Simulation summary

r²SCAN+rVV10 on rev-vdW-DF2 geometries gives an ordered monolayer of the phosphonic acid C6H7O3P (R-PO(OH)2 → RPO3H* + H*, R = phenyl, H* on a surface anion) on adsorbate-free AlN(10-10) (remark: not checked against measurements; a small difference, which magnifies errors; at one density or more, protons moved, so the layer isn't quite the equation's product; at one density or more, the molecules pull a cation off the surface, and may etch it) a differential reaction energy per molecule from 3.24 to 4.32 molecules/nm² (negative = favorable) of -3.4 eV.